* H2O (No. 20): r²SCAN+rVV10 shifted to the HSE06 gap refractive index at long wavelengths 1.40, electronic permittivity 1.97, refractive index at 589 nm 1.41, birefringence at long wavelengths 0.039, birefringence at 589 nm 0.041, Abbe number 83 [experiment: H2O (ice I, P63/mmc): electronic permittivity = 1.72 (243 K, square of optical refractive index); H2O (ice, P63/mmc): refractive index = 1.313 (at 589 nm); H2O (ice, hexagonal, P63/mmc): size of the birefringence = 0.0014 (at 589 nm)]